LAK on r2SCAN geometries predicts that a Zn atom (neighbours O at 1.90, 1.90, 2.09 and 2.13 Å; nearest metal Ga at 2.74 Å; 2.23 Å from the defect) at an O vacancy (charge +1; the missing O was bonded to 1 Ga and 3 Zn; nearest metals Ga at 1.5 Å, Zn at 1.9 Å, Zn at 2.2 Å, Zn at 2.3 Å and Zn at 3.4 Å) in amorphous GaZnO_x (Ga/Zn = 1/5) (remark: a learned potential made the glass; this form is never the stable one in HSE06) has a net s spin on the atom (in its PAW sphere) of -0.003 electrons, a net p spin on the atom (in its PAW sphere) of -0.001 electrons and a net d spin on the atom (in its PAW sphere) of 0.010 electrons. HSE06 on r2SCAN geometries gives an In atom (neighbours O at 2.05, 2.15 and 2.33 Å; nearest metal Ga at 3.20 Å; 1.7 Å from the defect) with the most spin in its sphere at an O vacancy (charge +1; the missing O was bonded to 1 In, 1 Ga and 2 Zn; nearest metals In at 1.7 Å, Ga at 2.0 Å, Zn at 2.3 Å, Zn at 2.6 Å and Ga at 3.5 Å) in non-crystalline InGaZnO4 formed by cooling at 3 kelvin per picosecond (remark: a learned potential made the glass; this form is never the stable one in HSE06) a net s spin on the atom (in its PAW sphere) of 0.230 electrons, a net p spin on the atom (in its PAW sphere) of 0.110 electrons and a net d spin on the atom (in its PAW sphere) of -0.004 electrons. LAK on r2SCAN geometries gives a Zn atom (neighbours O at 1.89, 1.94 and 1.97 Å; H at 1.75 and 1.83 Å; nearest metal Ga at 2.73 Å; 1.75 Å from the defect) at an O vacancy holding two H (charge +1; as two H on metals; the missing O was bonded to 2 Ga and 1 Zn; nearest metals Zn at 1.8 Å, Ga at 1.9 Å, Ga at 2.2 Å, Ga at 3.0 Å and Ga at 3.3 Å) in amorphous GaZnO_x (Ga/Zn = 2/1) (remark: a learned potential made the glass; the structure isn't a minimum in HSE06; this form is never the stable one in HSE06) a net s spin on the atom (in its PAW sphere) of -0.010 electrons, a net p spin on the atom (in its PAW sphere) of -0.010 electrons and a net d spin on the atom (in its PAW sphere) of 0.070 electrons. r2SCAN meta-GGA predicts that an O atom (neighbours Zn at 1.98 Å (which has 4 O), Zn at 2.03 Å (5 O), In at 2.21 Å (6 O), In at 2.30 Å (5 O); 2.4 Å from the defect) at interstitial H (charge 0; as H on metal; nearest metals Zn at 1.7 Å, In at 2.3 Å, Zn at 2.4 Å, Zn at 2.6 Å and In at 3.2 Å) in amorphous InZnO_x (In/Zn = 2/1) (remark: a learned potential made the glass; the structure isn't a minimum in HSE06; this form is never the stable one in HSE06) has a net s spin on the atom (in its PAW sphere) of 0.003 electrons and a net p spin on the atom (in its PAW sphere) of 0.080 electrons. HSE06 on r2SCAN geometries gives a Zn atom (neighbours O at 1.94, 2.00, 2.02 and 2.03 Å; nearest metal Zn at 2.78 Å; 4.99 Å from the defect) at an O vacancy holding one H (charge 0; as H on metal; the missing O was bonded to 1 Ga and 3 Zn; nearest metals Ga at 1.9 Å, Zn at 2.4 Å, Zn at 2.6 Å, Ga at 2.8 Å and Zn at 2.9 Å) in amorphous GaZnO_x (Ga/Zn = 1/1) (remark: a learned potential made the glass; this form is never the stable one in HSE06) a net s spin on the atom (in its PAW sphere) of -0.001 electrons, a net p spin on the atom (in its PAW sphere) of 0.004 electrons and a net d spin on the atom (in its PAW sphere) of 0.008 electrons. HSE06 on r2SCAN geometries gives an O atom (neighbours Ga at 1.88 Å (which has 4 O), In at 2.05 Å (5 O), In at 2.18 Å (4 O); 2.8 Å from the defect) at an O vacancy (charge +1; the missing O was bonded to 3 In and 1 Zn; nearest metals Zn at 1.9 Å, In at 2.1 Å, In at 2.4 Å, In at 2.7 Å and Zn at 3.6 Å) in amorphous In-Ga-Zn-O (In:Ga:Zn = 1:1:2) (remark: a learned potential made the glass; it may ionize in a larger cell; this form is never the stable one in HSE06) a net s spin on the atom (in its PAW sphere) of 0.015 electrons and a net p spin on the atom (in its PAW sphere) of 0.052 electrons. LAK on r2SCAN geometries gives an In atom (neighbours O at 2.09, 2.17, 2.17, 2.19 and 2.26 Å; nearest metal Ga at 3.04 Å; 2.43 Å from the defect) at an O vacancy (charge +1; the missing O was bonded to 2 In and 1 Ga; nearest metals Ga at 1.9 Å, In at 2.1 Å, In at 2.4 Å, Ga at 3.0 Å and Ga at 3.4 Å) in amorphous InGaO_x (In/Ga = 1/2) (remark: a learned potential made the glass; this form is never the stable one in HSE06) a net s spin on the atom (in its PAW sphere) of 0.001 electrons, a net p spin on the atom (in its PAW sphere) of -0.001 electrons and a net d spin on the atom (in its PAW sphere) of 0.001 electrons. r2SCAN meta-GGA gives an O atom (neighbours Ga at 1.79 Å (which has 3 O), Ga at 1.90 Å (5 O), Ga at 2.21 Å (5 O); 2.64 Å from the defect) at an O vacancy holding one H (charge 0; as H on metal; the missing O was bonded to 3 Ga; nearest metals Ga at 1.1 Å, Ga at 1.8 Å, Ga at 3.0 Å, Ga at 3.5 Å and Ga at 3.7 Å) in amorphous Ga2O3 (remark: a learned potential made the glass; this form is never the stable one in HSE06) a net s spin on the atom (in its PAW sphere) of 0.004 electrons and a net p spin on the atom (in its PAW sphere) of 0.091 electrons.